DFT results

Crystal  Space group  System  Theory  Remark  Result
AuCu5Sn3Bi3 intermetallic  P3m1  neutral V_Cu defect (site 4 of 5), 36-atom simulation cell  PBEsol  -  electronic density of states near the Fermi level (within about 0.4 eV) 0.396 states/eV per atom
RuCo4Al5  P4/mmm  (110) surface, 8.1 Å film  HSEsol  doubtful: it includes the strain energy of another functional's geometry  γ_surf 2.7 J m⁻²
Rb2OsO2F4  C2/m  -  r2SCAN  doubtful: two programs disagree under PBEsol  atomic volume 16 Å3/atom
niobium titanium molybdenum carbide Nb2TiMoC4  I-4m2  Fe_Mo defect, 1 of 4 replaced  HSE06  -  electronic density of states near the Fermi level (within about 0.4 eV) 0.293 states/eV per atom; spin polarization around the Fermi energy -5.59 %; total spin magnetic moment of the cell 5.123 Bohr magnetons; maximum site-projected spin moment 3.749 Bohr magnetons
NiCu5Al6 intermetallic  Cmmm  (010) surface plane, 6.2 Å thick film  HSE06  -  WF 4.7 eV
Au2Cu3InSn6 intermetallic  R-3  (11-20) surface plane, 7.5 Å thick film  HSE12s  doubtful: it includes the strain energy of another functional's geometry  γ_surf 0.6 J m⁻²
CsLaTe2  R-3m  (11-20) surface, 11.7 Å film  HSE06  -  theoretical bandgap 2.0 eV
L12 AgCu3  Pm-3m  -  r2SCAN+rVV10  doubtful  mean magnitude of the group velocity on the Fermi surface 8.984 10⁵ m/s
AgHgPS4  Pc  neutral P_Hg defect, 28-atom simulation cell  r2SCAN  -  total spin magnetic moment of the cell 1 Bohr magnetons; maximum site-projected spin moment 0.213 Bohr magnetons
Mg2Ir3Zn3 intermetallic  Amm2  (010) surface plane, 11.8 Å thick film  r2SCAN+SOC  doubtful: it includes the strain energy of another functional's geometry  γ_surf 1.6 J m⁻²
TiTaAl4 intermetallic  Cmcm  neutral N_i defect, 36-atom simulation cell  LDA  -  electronic density of states near the Fermi level (within about 0.4 eV) 0.466 states/eV per atom
WCo2Ni intermetallic  -  film, in (100) orientation,, approximately 9 Å in thickness, {110}-oriented with respect to the parent tetragonal axes  HSE06  -  electronic density of states near the Fermi level (within about 0.2 eV) 0.706 states/eV per atom
ZrIr2Si  Cmcm  (001) surface, 10.3 Å film  r2SCAN+SOC  -  electronic density of states near the Fermi level (within about 0.2 eV) 0.636 states/eV per atom
VNi5 intermetallic  -  film, in (110) orientation,, ≈9-Å-thick layer, film plane {311} in the underlying cubic frame, outermost Ni exchanged for Pd  r2SCAN  -  WF 4.7 eV
Na2AlGaP2H2  Cm  -  PBEsol  -  harmonic mean of the directional hole effective masses 0.660 m₀; alloy formation enthalpy from the P63mc parent compounds NaAlPH and NaGaPH 1.733 meV atom⁻¹
hafnium titanium niobium nitride HfTi5Nb2N8  I4/mmm  neutral N_i defect, 32-atom simulation cell  HSE06  -  electronic density of states near the Fermi level (within about 0.4 eV) 0.323 states/eV per atom